{"compound": "Pt(111)/w-Al₀.₆₇Sc₀.₃₃N(0001)/Pt(111) capacitor in short circuit", "system": "8 cation planes thick, ordered alloy with zigzag chains of the rarer cation, fcc Pt strained to fit the film, abrupt single-domain model, polarized from bottom to top, with one added N atom in the layer of cation plane 7 from the bottom, one per 55 Å², neutral cell", "method": "PBEsol with a finer k-mesh on r2SCAN+rVV10 geometries", "remark": "not checked against measurements", "formation energy of the added N (relative to N2 at 0 K, uncorrected) [eV]": 2.58}